First-principles data

Calculations on Al2Ga2In3P7 (R3m) with DFT-r2SCAN yield a lowest optical-branch frequency at the BZ center (negative for an imaginary mode) of 38.28 cm-1.
Calculations on Mo3TaTi2 (Cmmm) (uniaxial strain ∥ [100]: -1%) with DFT-r2SCAN yield a lowest optical-branch frequency at the BZ center (negative for an imaginary mode) of 118.1 cm-1.
Calculations on CoPt2Ni (P4/mmm) with DFT-PBEsol yield a lowest optical-branch frequency at the BZ center (negative for an imaginary mode) of 107.7 cm-1.
Calculations on Cd5Se8Sn3 (R-3m) ((0001) biaxial strain, ε = +3%) with PET-OMat-S (machine-learned potential) yield a lowest optical-branch frequency at the BZ center (negative for an imaginary mode) of -43.76 cm-1.